Computed values

Within r2SCAN meta-GGA, rutile tantalum dioxide (P4$_{2}$/mnm) (ε$_{biax}$ = +1% in the (001) plane) is found to have an ε$_{zz}$ (z normal to the (001) plane) of -0.759 %.